Calculated properties

compound, symmetry, functional, result
Sc4FePd, C2/c, DFT-r2SCAN, minimum Sc–Fe interatomic distance 2.61 Å; minimum Sc–Pd interatomic distance 2.82 Å
Np(SO4)2, C2/m, r²SCAN+U, minimum S–O interatomic distance 1.46 Å; minimum Np–O interatomic distance 2.30 Å
LaNiCuAs2, I-4m2, DFT-r2SCAN, minimum Cu–As interatomic distance 2.39 Å; minimum Ni–As interatomic distance 2.39 Å; minimum La–As interatomic distance 3.23 Å
RbBaBiBr6, P-31c, r²SCAN+rVV10, minimum Bi–Br interatomic distance 2.87 Å; minimum Ba–Br interatomic distance 3.21 Å; minimum Rb–Br interatomic distance 3.38 Å
Ca3MgAl, Cmcm, DFT-r2SCAN, minimum Ca–Al interatomic distance 3.30 Å; minimum Ca–Mg interatomic distance 3.30 Å
C24H18Cu2I2N4O3, C2, r²SCAN+rVV10, minimum Cu–I interatomic distance 2.61 Å
Li2AgPaCl8, P-1, r²SCAN+rVV10, minimum Li–Cl interatomic distance 2.32 Å; minimum Ag–Cl interatomic distance 2.48 Å; minimum Pa–Cl interatomic distance 2.52 Å
TaNi3Pt4, I4/mmm, DFT-r2SCAN, minimum Ni–Pt interatomic distance 2.62 Å; minimum Ta–Pt interatomic distance 2.69 Å
FeRh3Ga2, P4/mmm, DFT-r2SCAN, minimum Rh–Ga interatomic distance 2.58 Å; minimum Fe–Rh interatomic distance 2.60 Å
PtAuZn2, Cmmm, DFT-r2SCAN, minimum Au–Zn interatomic distance 2.72 Å; minimum Pt–Zn interatomic distance 2.72 Å
LaY2Co, Cmcm, DFT-r2SCAN, minimum La–Co interatomic distance 2.62 Å; minimum Y–Co interatomic distance 2.84 Å
LaSn2Ge, P4/mmm, DFT-r2SCAN, minimum La–Ge interatomic distance 3.24 Å; minimum Sn–Sn interatomic distance 3.24 Å